Compound, Space group, Method, E_surf [J/m2]
trigonal LiPt5Cu3(0001) surface, P-3m1, DFT (PBEsol), 1.12